Simulation summary

| compound | system | method | remark | net Bader charge of the reacting O at the TS [e] | net Bader charge of the reacting H at the TS [e] | net Bader charge of the reacting Si at the TS [e] | net Bader charge of the reacting N at the TS [e] |
|---|---|---|---|---|---|---|---|
| OH-terminated α-cristobalite SiO2(101) with 4.9 OH nm⁻² as single silanols | reaction O-H* + SiH3(NMe2) → O-SiH3* + HNMe2 (first ligand exchange), cell area 1.63 nm² | r²SCAN+rVV10 | charges from the smooth valence density | -1.56 | 0.55 | 2.69 | -1.46 |